DFT results

Calculations on CHC(ads) → CH(ads) + C(ads) on Cu(111) with r2SCAN+rVV10//rev-vdW-DF2 (remark: not checked against measurements) yield a reaction energy E_rxn, non-interacting separate adsorbates of 2.47 eV. With RPBE//rev-vdW-DF2, we obtain for the surface reaction cyclo[CH(O)CH₂CH₂CHCHCH](ads) → cyclo[CH(O)CH₂CHCHCHCH](ads) + H(ads) on Mo(110) (remark: not checked against measurements) a reaction energy E_rxn, non-interacting separate adsorbates of -0.40 eV. With optB88-vdW//rev-vdW-DF2, we obtain for the dissociation of adsorbed MoH₂ into adsorbed MoH and H on Mo/N-terminated β-Mo₂N(001) (remark: this method puts whole depositions too far uphill) a reaction energy E_rxn, non-interacting separate adsorbates of 0.58 eV. With rev-vdW-DF2//r2SCAN+rVV10, we obtain for the reaction O-H* + AlMe2(OiPr) → O-AlMe(OiPr)* + CH4 (AlMe2(OiPr) = isopropoxodimethylaluminium) on amorphous HfO₂ with 6.7 OH/nm² (1.19 nm² supercell) (remark: not checked against measurements; one patch of a glass that a learned potential made) a reaction energy to the adsorbed products, relative to the separated reactants of -3.10 eV, a ΔE_rxn (separated reactants → separated products) of -2.88 eV, a reaction energy between isolated reactants and isolated products, surface annealed of -3.16 eV and a gaseous product desorption energy of 0.22 eV. With r2SCAN+rVV10, we obtain for the reaction B-N + H2O → B-OH + H-N of one molecule with one B-N bond in amorphous SiBCN with 8% H (modelled as Si28B24N54C8H10) (at one 1.44 Å bond picked for a low product, with the attacked B bonded to 2 N and 1 C, and the leaving N to 1 H and 2 B at angles of 104° and 114° to the bond) (remark: this method missed its lab check on reaction energies; the glass is a bond-switching model; this glass's gap and easiest reactions may be those of defects) an overall reaction energy from the free gas molecule and guest-free glass to the product (negative if downhill) of -2.35 eV. Calculations on the dissociation of adsorbed CH₃CHCH into adsorbed CH₂CHCH and H on the Hf/N-terminated HfN(100) surface with r2SCAN+rVV10//rev-vdW-DF2 (remark: not checked against measurements; the program warned about an electronic state) yield a reaction energy E_rxn, non-interacting separate adsorbates of -0.45 eV. With rev-vdW-DF2//r2SCAN+rVV10, we obtain for the reaction SiH(NMe2)3 → Si(NMe2)3* + H* (SiH(NMe2)3 = tris(dimethylamino)silane) on bare tungsten(110) (1.13 nm² supercell) (remark: not checked against measurements) a reaction energy to the adsorbed products, relative to the separated reactants of -3.26 eV. With RPBE//rev-vdW-DF2, we obtain for the reaction AlH(CH3)2Cl* + TaCl4* → Ta(CH3)Cl4* + AlH(CH3)Cl* on Al-terminated Al3Ta(110) (remark: this method puts whole depositions too far uphill; the program warned about an electronic state) a reaction energy E_rxn, non-interacting separate adsorbates of 0.66 eV. Calculations on the reaction Ti(CH3CH(CH3)O)2(NH)* → Ti(CH3CH(CH3)O)(NH)* + CH3CH(CH3)O* on N/Ti-terminated TiN(100) with r2SCAN+rVV10//rev-vdW-DF2 (remark: this method puts whole depositions too far uphill) yield a reaction energy E_rxn, non-interacting separate adsorbates of 1.12 eV. Calculations on the reaction SiH2F* → SiH2* + F* on Mo/Si-terminated tetragonal MoSi2(110) with r2SCAN+rVV10//rev-vdW-DF2 (remark: not checked against measurements) yield a reaction energy E_rxn, non-interacting separate adsorbates of 0.08 eV. Calculations on the reaction [C6H15O3Si]* + Ru(EtCp)2 → EtCp* + [C6H15O3Si]Ru(EtCp)* (Ru(EtCp)2 = bis(ethylcyclopentadienyl)ruthenium) at a full inhibitor layer of trimethoxy(propyl)silane (bound by Si(nPr)(OMe)3 → SiC6H15O3* + ½ H2; 1.9 per nm²) on bare ruthenium(0001) (1.57 nm² supercell) with rev-vdW-DF2//r2SCAN+rVV10 (remark: not checked against measurements) yield a reaction energy to the adsorbed products, relative to the separated reactants of 2.20 eV. With ωB97M-V//r2SCAN+rVV10, we obtain for the reaction O-[C3H9Si]* + HfI4 → O-HfI3* + [C3H9Si]I at a full inhibitor layer of (dimethylamino)trimethylsilane (bound by SiMe3(NMe2) + H* → SiC3H9* + C2H7N; 2.8 per nm²), less one molecule per cell, on amorphous SiO₂ with 4.1 OH/nm² (1.45 nm² supercell) (remark: not checked against measurements; one patch of a glass that a learned potential made; the slab has a lower form) a reaction energy to the adsorbed products, relative to the separated reactants of -0.54 eV and a ΔE_rxn (separated reactants → separated products) of -0.53 eV.